Formula  Space group  Case  Method  Remark  Result
Sr7LaBi6Br2  Fm-3m, #225  -  r2SCAN+rVV10  -  volume 37.3 Å³ per atom
BeAlAsTe  R3m, #160  (11-23) face  r²SCAN  may be polar  surface energy 0.82 J/m²
Ge3P4  Pnma, #62  temperature: 300  r²SCAN  -  lattice thermal conductivity in its best direction at 300 K by the Boltzmann equation in r2SCAN 47.25 W/(m K); mean lattice thermal conductivity with one isotope of each element at 300 K by the Boltzmann equation in r2SCAN 23.66 W/(m K); share of the heat-carrying phonons' scattering that is by four-phonon collisions at 300 K by the Boltzmann equation in r2SCAN 8.4 %; free path beyond which half of the heat is carried at 300 K by the Boltzmann equation in r2SCAN 128.2 nm; lattice thermal conductivity along a at 300 K by the Boltzmann equation in r2SCAN 3.84 W/(m K); lattice thermal conductivity along b at 300 K by the Boltzmann equation in r2SCAN 10.49 W/(m K)
Mg2AlNbO6  R3, #146  temperature: 300  Boltzmann equation in r2SCAN  -  mean lattice thermal conductivity in r2SCAN at 300 K 8.4 W/(m K); lattice thermal conductivity in its worst direction at 300 K by the Boltzmann equation in r2SCAN 7.47 W/(m K); ratio of the best direction's lattice thermal conductivity to the worst's at 300 K by the Boltzmann equation in r2SCAN 1.18; mean width of the phonons, as a share of their frequency, at 300 K by the Boltzmann equation in r2SCAN 1.90 %; share of the lattice thermal conductivity that is tunnelling between modes at 300 K by the Boltzmann equation in r2SCAN 5.00 %
SnBi8Se  R-3m, #166  -  r2SCAN+rVV10  -  lowest optical vibration at Γ -86 cm⁻¹; highest vibration at Γ, without the longitudinal shift 119 cm⁻¹
TiWC2  R-3m  (10-14) surface  r²SCAN  -  surface energy 2.55 J/m²
Ta3V2CrC  Fd-3m, #227  -  r²SCAN  the magnetic order is undecided  net moment 0.10 μB per atom
Cu3Hg2Ga3Si4Te16  P-4, #81  temperature: 600, bands: hse06, carriers: electrons, doping: 19  AMSET without the carriers' screening of phonons (r2SCAN's bands fitted to HSE06's, with spin-orbit coupling)  -  mobility of electrons at 600 K by AMSET 83 cm²/(V s); mobility of electrons at 600 K by AMSET along the second-best axis 92 cm²/(V s); share of polar phonons in the pure crystal's scattering of electrons at 600 K 93 %; rate at which polar phonons scatter electrons in the pure crystal at 600 K 58.8 per ps; mobility with 10¹⁹ electrons per cm³ at 600 K by AMSET 61 cm²/(V s); conductivity with 10¹⁹ electrons per cm³ at 600 K by AMSET 97 S/cm